Crystal	Symmetry	Method	Formation energy referenced to the I-42d phases of AgInTe2 and AgInSe2 [meV per atom]
AgInTeSe	I212121	OFR2	10.76